Simulation summary

Task: estimate the r2SCAN result for the (110) surface of ScAu2Al in Fm-3m (11.5 Å film).
Answer: surface formation energy 1.2 J m⁻²

Q: What does r2SCAN+D3(BJ) give for the Zn₇Al (100) surface in I4/mmm (thickness t = 3.9 Å)?
A: The surface formation energy is 1.3 J m⁻².